Crystal; System; Functional; Remark; Harmonic freq. (intensity-weighted avg.) [cm^-1]
α-cristobalite SiO2(101) with a single-silanol density of 4.9 nm⁻²; "band of the Si-O stretch of OH bonded to Si (mixed with the symmetric N-C stretch of CH3 bonded to N; the higher in wavenumber of 2 such; 2 modes per cell) at the reacting site after the step O-H* + Mo(NMe2)4 → O-Mo(NMe2)3* + HNMe2, 1.6 nm² per periodic cell"; DFT-PBEsol; "such values missed their lab check in r2SCAN+rVV10; the product may have lower forms"; 947